## osmium (0001) with an overlayer of platinum (strain −2%, temperature 25 °C, pressure 1000 Pa)
VASP (RPBE) results
lowest exchange energy with the second layer: 0.64 eV
barrier of O + H: 0.99 eV
barrier of OH + H: 0.68 eV
log10 of the cleaning time in seconds: 2.56

## Ni₃Al/Ni(111) surface (T = 150 °C)
Our DFT code (PBE) results
lowest exchange energy with the second layer: -0.03 eV
CO adsorption energy: -1.95 eV
C-O stretch of atop CO: 2036 cm⁻¹
CO coverage: 0.50 ML

## Pd₃Cu-covered Re(0001) subjected to −0.3% strain at T = 180 °C
Our DFT code (PBE) results
lowest exchange energy with the second layer: 0.99 eV
CO adsorption energy: -1.38 eV
M-CO stretch of atop CO: 415 cm⁻¹
C-O stretch of atop CO: 2045 cm⁻¹

## Pt3Ga/Ru(0001) at −1.5% strain, 250 °C
VASP (RPBE) results
lowest exchange energy with the second layer: 1.06 eV
CO adsorption energy: -0.896 eV
M-CO stretch of atop CO: 457 cm⁻¹
C-O stretch of atop CO: 2072 cm⁻¹